First-principles data

Crystal & Space group & Theory & Result & expt. \\
\hline
Al₂SnO₅ & Cmcm & GGA-PBEsol & elastic Debye temperature 617.4 K & - \\
NbWMo₂ & P4/mmm & AM05 & density of states within about 0.2 eV of the Fermi level 0.470 states/eV per atom; mean Fermi velocity 7.367 10⁵ m/s & - \\
Co₄Pt & Immm & WC & computed band gap 0.0 eV & - \\
SrO₂ (strontium peroxide) & P4₂/mnm & HSE & density 4.346 g/cm³; mean distance to the nearest neighbour 1.743 Å; lattice constant a 4.337 Å; lattice constant c 4.860 Å; shortest distance from Sr to another atom 2.346 Å & SrO2 (tetragonal, I4/mmm): density = 4.71 g/cm³ (X-ray density) \\